Calculated properties

We ran PBEsol+DMFT on HfRh2Zn in I4/mmm (on the lattice of TaRh2Zn) and found that its largest lasting moment of a d shell in the paramagnet is 0.000 μB, its largest instantaneous moment of a d shell is 1.153 μB and its mass enhancement of the quasiparticles is 1.044.

We ran PBEsol+DMFT on RhPt in P4/mmm and found that its largest lasting moment of a d shell in the paramagnet is 0.205 μB, its largest instantaneous moment of a d shell is 1.307 μB and its mass enhancement of the quasiparticles is 1.165.

We ran PBEsol+DMFT on Mo2Si in P-3m1, No. 164 and found that its largest lasting moment of a d shell in the paramagnet is 0.036 μB, its largest instantaneous moment of a d shell is 1.723 μB and its mass enhancement of the quasiparticles is 1.096.

When AlAuMnRu in F-43m, No. 216 is calculated with PBEsol+DMFT, the largest lasting moment of a d shell in the paramagnet is 3.683 μB and the largest instantaneous moment of a d shell is 3.814 μB.

When Na2PdO2 in R-3m is calculated with PBEsol+DMFT, the largest lasting moment of a d shell in the paramagnet is 1.170 μB, the largest instantaneous moment of a d shell is 1.484 μB and the mass enhancement of the quasiparticles is 3.678.

When InNi2PdSb in P3m1, No. 156 (under an applied pressure of 7.5 GPa) is calculated with PBEsol+DMFT, the largest lasting moment of a d shell in the paramagnet is 0.082 μB, the largest instantaneous moment of a d shell is 0.971 μB and the mass enhancement of the quasiparticles is 1.229.

We ran PBEsol+DMFT on Ag2MgNi3 in P-3m1, No. 164 (cell parameters taken from MgPd3Ag2) and found that its largest lasting moment of a d shell in the paramagnet is 0.417 μB, its largest instantaneous moment of a d shell is 0.990 μB and its mass enhancement of the quasiparticles is 2.552.

We ran PBEsol+DMFT on Co4FeMn in P3m1, No. 156 and found that its largest lasting moment of a d shell in the paramagnet is 2.430 μB and its largest instantaneous moment of a d shell is 3.016 μB.

We ran PBEsol+DMFT on SiVZr in P4/nmm, No. 129 and found that its largest lasting moment of a d shell in the paramagnet is 0.178 μB and its largest instantaneous moment of a d shell is 1.855 μB.

When Ni2Re in Cmcm, No. 63 is calculated with PBEsol+DMFT, the largest lasting moment of a d shell in the paramagnet is 0.051 μB, the largest instantaneous moment of a d shell is 1.052 μB and the mass enhancement of the quasiparticles is 1.214.

When Ga2HfN2V3 in P3m1, No. 156 is calculated with PBEsol+DMFT, the largest lasting moment of a d shell in the paramagnet is 0.507 μB, the largest instantaneous moment of a d shell is 1.894 μB and the mass enhancement of the quasiparticles is 1.389.

We ran PBEsol+DMFT on Hf2ZrTi3N6 in C2/m and found that its largest lasting moment of a d shell in the paramagnet is 0.122 μB, its largest instantaneous moment of a d shell is 1.440 μB and its mass enhancement of the quasiparticles is 1.155.